Computed values

LDA run on SrAg2Se2 (I4/mmm, no. 139) finished: calculated band gap = 0.32 eV
GGA-PBEsol run on RhPd (P-6m2, no. 187) finished: calculated band gap = 0.00 eV
DD-RSH-CAM run on 2H-WSe2, -2% uniaxial deformation along [0001] finished: calculated band gap = 1.33 eV; vs observed: unstrained WSe2 (2H, P63/mmc): band gap = 1.2 eV (bulk, indirect)
M08-HX run on BaO (P63/mmc, no. 194), pressure: 2 GPa finished: calculated band gap = 4.96 eV; vs observed: BaO (cubic, Fm-3m) at ambient pressure: band gap = 3.8 eV (300 K)